{"formula": "Pb3Sn2Se5(010) surface", "sg": "No. 71", "case": "slab thickness = 9.1 Å", "xc": "HSE06", "average nearest-neighbour interatomic distance [Å]": 2.950, "height difference between the highest and lowest nuclei in the film [Å]": 6.026, "closest atom–atom distance [Å]": 2.894}
{"formula": "thallium(I) nitrite(10-10) surface", "sg": "No. 152", "case": "slab thickness = 11.1 Å", "xc": "HSE06", "average nearest-neighbour interatomic distance [Å]": 1.646, "height difference between the highest and lowest nuclei in the film [Å]": 10.86, "closest atom–atom distance [Å]": 1.228}
{"formula": "InAlSe2", "sg": "P-1", "case": "(110) surface, 14.1 Å film", "xc": "PBEsol", "average nearest-neighbour interatomic distance [Å]": 2.527, "height difference between the highest and lowest nuclei in the film [Å]": 13.08, "closest atom–atom distance [Å]": 2.270}
{"formula": "Y2PdSe(11-20) surface", "sg": "No. 166", "case": "slab thickness = 7.9 Å", "xc": "r²SCAN", "average nearest-neighbour interatomic distance [Å]": 2.775, "height difference between the highest and lowest nuclei in the film [Å]": 6.403, "closest atom–atom distance [Å]": 2.688}